First-principles data

Ti3CrN4 (P4/mmm), Cl substituting for N (next to 6 Ti), 1 in 16 by DFT (PBEsol) → DOS within ~0.4 eV of EF 0.409 states/eV per atom, spin polarization ratio near the Fermi energy -1.67 %, net spin magnetic moment per cell 9.309 μB, maximum atom-resolved spin moment 1.974 μB
InSc2N3(10-10) slab (P-3m1, No. 164), t_film = 8.4 Å by DFT (PBE) → ionization potential (IP) 3.71 eV